Computed values

| formula | symmetry | case | theory | remark | result |
|---|---|---|---|---|---|
| ScSi | Pnma | Al substituting for Si, 1 in 16 | AM05 | - | mean density of states in a window of roughly ±0.4 eV centred on E_F 0.544 states/eV per atom |
| rhombohedral Mn1 V3 Zr2 | R-3m, #166 | Hf substituting for Zr, sublattice concentration 1/8 | r²SCAN+rVV10+SOC | - | mean density of states in a window of roughly ±0.4 eV centred on E_F 1.019 states/eV per atom |
| Cu3AsS4 | P-43m | Au substituting for As, 1 in 4 | r²SCAN+SOC | - | mean density of states in a window of roughly ±0.4 eV centred on E_F 0.494 states/eV per atom |
| cubic Bi3 Mg4 | I-43d, #220 | - | DFT-r2SCAN | - | mean density of states in a window of roughly ±0.4 eV centred on E_F 0.483 states/eV per atom |
| trigonal Sn5 Te7 | P-3m1, #164 | In substituting for Sn (site 2 of 3), sublattice concentration 1/15 | DFT (LDA) | - | mean density of states in a window of roughly ±0.4 eV centred on E_F 0.497 states/eV per atom |
| L12 Pt3Ag | Pm-3m, #221 | - | DFT-r2SCAN | - | mean density of states in a window of roughly ±0.4 eV centred on E_F 0.809 states/eV per atom |
| orthorhombic Cd1 Ga2 In3 Zr10 | Fmm2, #42 | - | DFT-r2SCAN | - | mean density of states in a window of roughly ±0.4 eV centred on E_F 1.050 states/eV per atom; E_mix (ref. Zr5GaCd2 and Zr5GaIn2, both I4/mcm) -0.187 meV per atom |
| NbWMoCo5 | Amm2 | neutral W vacancy, 32-atom cell | DFT-PBEsol | - | mean density of states in a window of roughly ±0.4 eV centred on E_F 1.164 states/eV per atom; spin polarisation near the Fermi level -1.70 %; total magnetization of the cell 0.517 μ_B; largest local spin magnetic moment μ_spin 0.728 μ_B |
| orthorhombic B1 Pd4 Pt2 | Fddd, #70 | neutral vacancy on the Pt sublattice, 28-atom supercell | DFT-r2SCAN | - | mean density of states in a window of roughly ±0.4 eV centred on E_F 0.858 states/eV per atom |
| hexagonal Al1 Cu2 Ti1 | P63/mmc, #194 | Fe substituting for Cu, sublattice concentration 1/16 | DFT-HSE06 | doubtful: the average over energy may be far from the value at the Fermi level itself, and can even change the other way | mean density of states in a window of roughly ±0.4 eV centred on E_F 0.320 states/eV per atom |
| orthorhombic Cu1 Zn7 Zr8 | Cmmm, #65 | middle impurity pair | r²SCAN+SOC | - | mean density of states in a window of roughly ±0.4 eV centred on E_F 0.648 states/eV per atom |
| L12 Ni3Fe | - | Cu substituting for Ni, sublattice concentration 1/24 | DFT-PBEsol | - | mean density of states in a window of roughly ±0.4 eV centred on E_F 0.882 states/eV per atom; spin polarisation near the Fermi level -60.70 %; total magnetization of the cell 36.93 μ_B; largest local spin magnetic moment μ_spin 2.871 μ_B |